Calculated properties

PBE gives hexagonal ScCsTe$_2$ (P6$_3$/mmc) a ρ of 4.93 g cm⁻³, an E$_{hull}$ (compound itself excluded from the hull) of -38 meV per atom and a cohesive energy of the solid of 3.66 eV/atom.